Task: estimate the DFT-r2SCAN result for orthorhombic ScWB3 in Cmcm.
Answer: real relative permittivity (n² − k²) at 633 nm 3.7 and imaginary part of the dielectric constant at a wavelength of 633 nm 22